{"formula": "TaNbC2", "sg": "P-6", "case": "+3% biaxial strain in the (0001) plane", "xc": "DFT-LDA", "volume [Å³ per atom]": 12}